DFT results

Within r2SCAN+rVV10 with HSE06 band edges, ZrSe$_{2}$/SiH bilayer is found to have an electron barrier from the lower sheet into the upper of -2.29 eV.
Within r2SCAN+rVV10 with HSE06 band edges, PtSSe on Mo0.5W0.5Te2 is found to have an electron barrier from the lower sheet into the upper of -0.239 eV.
Within r2SCAN+rVV10 with HSE06 band edges, Mo$_{0.75}$W$_{0.25}$Se$_{2}$/MoSeS bilayer is found to have an electron barrier from the lower sheet into the upper of 0.577 eV.
Within r2SCAN+rVV10 with HSE06 band edges, Mo0.5W0.5Te2 on WS2 is found to have an electron barrier from the lower sheet into the upper of 0.151 eV.